Computed values

Within r²SCAN+rVV10, the reaction AlCl3 → AlCl2* + Cl* at a full inhibitor layer of butanethiol (bound by BuSH → C4H9* + S* + ½ H2; 2.7 per nm²) on pristine W(110) (1.48 nm² supercell) (remark: not checked against measurements; an unconfirmed saddle; the inhibitors move aside, over an unknown barrier) is found to have a ΔE‡ relative to the separated reactants of -1.49 eV and an energy barrier with respect to the adsorbed state of 0.35 eV. Within r2SCAN, chlorine at the oxygen position (Cl(O)) in m-ZrO₂ (energetically preferred configuration in each charge state) (remark: not checked against measurements) is found to have a relaxation volume ΔV_rel of the 0 charge state of 4.3 Å³. AlMe2Cl adsorbed on amorphous Al2O3 with 7.2 OH per nm² (coverage 0.90 per nm², intact) was studied in r²SCAN+rVV10 (remark: one small patch, and a learned potential made the glass; the surface is metastable, as it has a lower form; a bond of the surface opens), where its Bader charge on the adsorbate (net, positive for electron loss) equals 0.04 e and its adsorption-induced vacuum level shift equals 0.26 eV. Within r2SCAN, an O atom (bonded to 1 In and 2 Ga; 3.94 Å from the defect) at an O vacancy (charge 0; the missing O was bonded to 1 In, 1 Ga and 1 Zn; nearest metals Ga at 1.5 Å, In at 1.9 Å, Zn at 3.0 Å, Zn at 3.4 Å and Zn at 3.7 Å) in amorphous InGaZnO4 of low density (5.24 g/cm³) (remark: such values missed their lab check; a learned potential made the glass) is found to have a ¹⁷O quadrupole coupling constant (C_Q) of 4.03 MHz and a η_Q of 0.58. An In atom (bonded to 4 O and 1 H; to 5 O without the defect; 2.15 Å from the defect) at an O vacancy holding one H (charge +1; as H on metal; the missing O was bonded to 1 In and 3 Zn; nearest metals Zn at 1.9 Å, Zn at 2.0 Å, In at 2.4 Å, Zn at 2.8 Å and Zn at 3.1 Å) in amorphous In-Zn mixed oxide with a molar In-to-Zn ratio of 1:5 was studied in HSE06 on r²SCAN geometries (remark: such values missed their lab check, which had only other elements; a learned potential made the glass), where its C_Q (e²qQ/h) of ¹¹⁵In equals 239 MHz. Gd,Sc-codoped polar orthorhombic (Pca2_1) HfO₂ with Gd on 6.25% and Sc on 6.25% of the cation sites and compensating vacancies on 3.12% of the O sites (mechanically free, single Hf₂₈Gd₂Sc₂O₆₂ SQS, monodomain, long axis as 1, polarization as 3, sign of P taken from the fluorite reference) was studied in PBEsol (remark: not checked against measurements), where its 33 component of the piezoelectric stress tensor e equals -1.08 C/m2, its 31 component of the piezoelectric stress tensor e equals -0.94 C/m2, its 32 component of the piezoelectric stress tensor e equals -1.21 C/m2, its 15 component of the piezoelectric stress tensor e equals -0.06 C/m2 and its 24 component of the piezoelectric stress tensor e equals 0.62 C/m2. Within r²SCAN+rVV10//rev-vdW-DF2, the reaction Co(iPr-amd)2* → Co(CH3CH(CH3)NC(CH3)NC(CH3)CH3)(iPr-amd)* + H* on Co/Si-terminated CoSi(100) (iPr-amd: N,N'-diisopropylacetamidinate) (remark: this method puts whole depositions too far uphill; the energy of spin polarization is rev-vdW-DF2's; close to its periodic image, so may depend on the cell's size; may be bound too weakly, as this method favours another spin; the slab's lower magnetic state isn't used) is found to have a surface reaction energy ΔE, each adsorbate in its own cell of 0.44 eV. The reaction [C6H4S]H* + RuO4 → [C6H4S]ORuO2(OH)* at a full inhibitor layer of benzenethiol (bound by PhSH + NH2* → C6H5S* + NH3; 3.4 per nm²) on amorphous Si₃N₄ with surface densities of 4.3 NH₂ and 4.3 NH per nm² (1.16 nm² periodic slab, gas held at 10 Pa) was studied in transition-state theory on optB88-vdW//r²SCAN+rVV10 (remark: not checked against measurements; its edge-sharing tetrahedra may be unusually reactive; one patch of a glass that a learned potential made; the slab has a lower form; with estimated vibrations), where its common logarithm of the net per-site reaction rate in s⁻¹ at 150 °C, competition from other reactions ignored equals -3.3, its common logarithm of the net per-site reaction rate in s⁻¹ at 250 °C, competition from other reactions ignored equals -2.6 and its common logarithm of the net per-site reaction rate in s⁻¹ at 350 °C, competition from other reactions ignored equals -2.2. the gas-phase dissociative ionization e⁻ + TaO(OMe) → Ta(OMe)⁺ + O + 2 e⁻ was studied in ωB97M-V//ωB97X-D3(BJ) (remark: not checked against measurements; spin-contaminated; a ground state's spin is unsure), where its thermochemical threshold at 0 K equals 14.65 eV. Within rev-vdW-DF2, an ordered monolayer of the aminosilane C14H16F17NSi (O-H* + R-SiMe2(NMe2) → O-SiMe2R* + HNMe2, R = 1H,1H,2H,2H-perfluorodecyl) on (0001)-oriented alpha-quartz SiO₂ substrate with 9.7 geminal surface hydroxyls per nm² (1.95 × 10¹⁴ molecules/cm², 2 per cell) (remark: this kind of calculation missed its lab check) is found to have a molecular layer thickness, taken as the vertical distance from the uncoated surface's top atom to the layer's top atom, H not counted of 10.5 Å. Mo [Im-3m] (constant hydrostatic P = 4 GPa, tension ∥ [100], other σ_ij relaxed, σ and ε referenced to the state under P alone) was studied in r2SCAN, where its transverse strain along [010] at 1% tensile strain equals -0.3 %, its transverse strain along [010] at 2.5% tensile strain equals -0.6 %, its transverse strain along [010] at 5% tensile strain equals -1.2 %, its transverse strain along [010] at 7.5% tensile strain equals -1.8 %, its transverse strain along [010] at 10% tensile strain equals -2.5 % and its transverse strain along [010] at 12.5% tensile strain equals -3.3 %. Within HSE06, the polar Pca2₁ phase of Hf₀.₅Zr₀.₅O₂ with 12.5 cat.% Y and 12.5 cat.% Nb (zero pressure, one Hf₁₂Zr₁₂Y₄Nb₄O₆₄ SQS) (remark: not checked against measurements) is found to have a mean electronic dielectric constant of 4.61. The reaction Sn (second layer) + Si (top layer) → Sn (top layer) + Si (second layer) (direct exchange between the top two layers; the two bonded atoms swap places directly, with no adatom or vacancy to help) on clean strained Si(001)-(2×1), ε_∥ = +1.5% (2.44 nm² surface cell) was studied in transition-state theory on rev-vdW-DF2//r²SCAN+rVV10 (remark: not checked against measurements; a bare dimer is flat rather than buckled in some state; on this stretched face a flat dimer may be lower), where its log10 of the rate constant in s⁻¹ at 400 °C equals 5.9, its log10 of the rate constant in s⁻¹ at 600 °C equals 7.6, its log10 of the rate constant in s⁻¹ at 800 °C equals 8.6 and its log10 of the rate constant in s⁻¹ at 1000 °C equals 9.4. Within ωB97X-D3(BJ), gaseous CoBr3⁻ (quartet, anion of: cobalt tribromide) is found to have a harmonic frequency 1 of 6 (lowest to highest) of 59 cm-1, a harmonic frequency 2 of 6 (lowest to highest) of 60 cm-1, a harmonic frequency 3 of 6 (lowest to highest) of 90 cm-1, a harmonic frequency 4 of 6 (lowest to highest) of 186 cm-1, a harmonic frequency 5 of 6 (lowest to highest) of 296 cm-1 and a harmonic frequency 6 of 6 (lowest to highest) of 296 cm-1. Within ωB97M-V/SMD//B3LYP-D4, NH₃-assisted hydrolysis of the Si–O bond in the SiO₂ cluster model SiF₃-OSiH₃ in aqueous solution (3 additional explicit water molecules, 1 M etchant, associative mechanism) (remark: this method missed its lab check; the change with temperature is unreliable) is found to have a Gibbs free energy barrier at 80 °C (largest rise from the reactants or any preceding minimum) of 62.3 kJ mol⁻¹ and a log10 of the pseudo-first-order Eyring rate constant per bond in s⁻¹ at 80 °C and 1 mol/L etchant of 3.7. Within rev-vdW-DF2//r²SCAN+rVV10, tricarbonyl(trimethylenemethane)ruthenium adsorbed on a full inhibitor layer of 1-hexyne (bound by BuCCH → C6H9* + ½ H2; 6.3 per nm²) on pristine Ru(0001) (1.57 nm² supercell) (remark: not checked against measurements) is found to have an adsorption energy for molecular (undissociated) adsorption, negative if favorable of -0.31 eV. N on O's site in amorphous In-Ga-Zn oxide (In:Ga:Zn = 2:1:3) (at an O site originally bonded to Ga at 1.86 Å, Zn at 1.99 Å, Zn at 2.07 Å, In at 2.24 Å) was studied in r2SCAN (remark: a learned potential made the glass; not checked against measurements, and a related check on crystals missed; a single hole may be bound too weakly; one site in one model), where its E_c − ε(+1/0) equals 0.97 eV, its E_c − ε(0/-1) equals 1.11 eV, its ε(+1/0) − E_v equals 0.16 eV and its ε(0/-1) − E_v equals 0.03 eV. Within r²SCAN+rVV10, the band of the bend of GeH bonded to three Si (2 modes per cell) at the reacting site after the step SiH4(g) → SiH3* + H* (at neighbouring atoms of two dimers in one row (bare Ge and bare Ge)) on clean Si(001)-2×1 (2.4 nm² cell) (remark: not checked against measurements; this method's intensities are noisy on Si and Ge, and weak ones by twofold or more; the product may have lower forms) is found to have an infrared intensity per cell for polarization perpendicular to the surface of 0.4 km/mol. Within r2SCAN, a silicon-site vacancy (V(Si)) in Ru1 Si1 [Pm-3m] is found to have a defect relaxation volume (108-site supercell) of -6.1 Å³. An ordered monolayer of C6H6O (R-OH → RO* + ½ H2, R = phenyl) on clean copper (111) surface (4.55 × 10¹⁴ molecules/cm², 2 per cell) was studied in rev-vdW-DF2 (remark: this kind of calculation missed its lab check; such tilts were far too large), where its average angle between the molecular tails and the surface normal equals 3 deg. a freestanding (111)-oriented HfO₂ thin film 8 cation layers thick, cut from the ferroelectric orthorhombic Pca2_1 phase (c as the polar axis, uptake of 4 H₂O per surface in a 45 Å² cell) was studied in r²SCAN+rVV10 (remark: not checked against measurements), where its E_rel of the parent crystal (reference: bulk monoclinic P21/c) equals 44.8 meV per cation. Within transition-state theory with Eckart tunneling on PW6B95-D3(BJ)//ωB97X-D3(BJ), the addition reaction RuO₄ + HCHO → RuO₂(HCOO)(OH) in the gas phase (remark: not checked against measurements; spin-contaminated; part of the path wasn't followed, so the barrier may be higher; may be far slower at low pressure) is found to have a log10 of the high-pressure-limit rate constant (cm³ molecule⁻¹ s⁻¹) at 100 °C of -17.8, a log10 of the high-pressure-limit rate constant (cm³ molecule⁻¹ s⁻¹) at 200 °C of -16.7, a log10 of the high-pressure-limit rate constant (cm³ molecule⁻¹ s⁻¹) at 300 °C of -15.9 and a log10 of the high-pressure-limit rate constant (cm³ molecule⁻¹ s⁻¹) at 400 °C of -15.3. Within RPBE ΔSCF on r²SCAN+rVV10 geometries, a surface Ti atom (bonded to 5 N, and to I of the adsorbate; level with the adsorbate-free surface's top heavy atom; one of 2 alike) beside intact adsorbed SiH2I2 on bare TiN(100) surface (at a coverage of 0.86/nm²) (remark: its lab check passed, but had no case like this; partly dissociated, with a bond stretched by over 18%) is found to have a Ti 2p3/2 core-level shift with respect to the substrate line of 0.20 eV. Within LC-ωPBE-D3(BJ)/SMD//B3LYP-D4 with no outer waters, the aqueous conversion of [SiO(C2H2O3)(OH)2]²⁻ (tetrahedral, singlet, ligand bound by 1 alcohol O) to [Si(C2H2O3)(OH)4]²⁻ (trigonal bipyramidal, singlet, ligand bound by 1 alcohol O) (balanced by liquid water; ligand, in any protonation state: glycolate) (remark: not checked against measurements) is found to have a ΔG° at 25 °C of 13.8 kJ mol⁻¹. Al at the Mo(110)/TiN(111) coincidence interface with Ti-terminated TiN (1 solute per 0.98 nm², 14:13 surface unit cell match, twist angle 0.8°, TiN strain 0.2% and -2.7%) was studied in r2SCAN (remark: this method missed its lab check; an idealized interface, with no sites tried inside the TiN), where its Rice-Wang change in work of separation per solute atom, solute on the TiN fracture surface (negative if embrittling) equals 0.79 eV and its change in work of separation per unit area, solute on the TiN fracture surface equals 0.13 J/m2. Within ωB97X-D3(BJ), the gas-phase abstraction Ru(PhEt)(chd) + OH → Ru(cyclo[C(CH2CH2)CHCHCHCHCH])(chd) + H2O (PhEt: ethylbenzene, chd: 1,3-cyclohexadiene) is found to have an internuclear separation of the reacting C–H bond in the first reactant of 1.10 Å, a Mayer bond order in reactant 1 of the C–H bond involved in the reaction of 0.97, a Hirshfeld charge of Ru in the first reactant of 0.32 e and a Hirshfeld charge of the reaction-site C atom in the first reactant of -0.12 e. oxygen vacancy (V_O) in amorphous indium zinc oxide with In:Zn = 1:2 (averaged over sites) was studied in DD-PBE0 (remark: a learned potential made the glass; not checked against measurements; leaves out sites that trap nothing, so probably too deep for the whole film; some of its traps are shallow in r2SCAN, and may ionise in a larger cell), where its E_c − ε(+2/0) equals 0.05 eV, its +2/0 defect level depth below the conduction band edge (positive = below E_C), after any hop to a lower-energy site in each charge state equals -0.20 eV and its (+2/0) level depth below E_C, both charge states fixed at one site equals 0.20 eV. Interstitial P in zinc-blende GaP [F-43m] (charge 0, spin 1/2, about Cs symmetry, nucleus: P with 4 Ga at 2.33 to 2.37 Å, 4.66 Å from the atom with the most spin, mean of 2 alike) was studied in HSE06 (remark: the isotropic part lacks core polarization), where its isotropic ³¹P hyperfine coupling constant equals 75.8 MHz and its axial hyperfine parameter b of phosphorus-31 (with A∥ = a + 2b) equals 10.2 MHz. Within r²SCAN+rVV10, a wurtzite ZnO (0001) slab model (space group P63mc, 3 cation layers, no substrate) (2×2 cell, with 1 × (O²⁻ added on the positive face and O²⁻ taken off on the negative face) per 36 Å² cell) (remark: not checked against measurements) is found to have a deviation of the cation interplanar spacing d_1,2 from its bulk value (planes indexed from the surface with positive polarization charge) of 0.0 % and a deviation of the cation interplanar spacing d_2,3 from its bulk value (planes indexed from the surface with positive polarization charge) of -0.2 %. gaseous SbEtCl2 (name: dichloro(ethyl)antimony) was studied in ωB97M-V//ωB97X-D3(BJ) (remark: not checked against measurements), where its vertical IE equals 9.45 eV, its ionization energy (adiabatic) equals 9.06 eV, its adiabatic electron affinity EA_ad equals 1.60 eV and its VDE of the anion equals 3.29 eV. Hf(OH)₃-OTi(OH)₃ in water (prior to attack on the bond marked by the dash) was studied in ωB97M-V/SMD//B3LYP-D4, where its WBI(Hf–O_leaving) equals 0.81, its IAO charge on the central Hf atom equals 1.89 e, its IAO atomic charge on the departing O atom equals -0.80 e, its HOMO energy equals -10.966 eV and its E(LUMO) (may correspond to a diffuse state) equals 0.520 eV. Within r²SCAN+rVV10, a free-standing (-201) nanosheet of β-Ga₂O₃ (C2/m) containing 2 layers of cations (Miller indices referred to a 12.2 × 3.0 × 5.8 Å cell, clean surface) (remark: not checked against measurements; the film left that phase as it relaxed, and what it became depends on the search) is found to have a surface excess energy per unit area relative to the parent crystal, averaged over both sides of 1.059 J/m2, an energy relative to the bulk β (C2/m) phase of 741.4 meV per cation and an absolute value of the vacuum-level discontinuity across the film of 1.27 eV.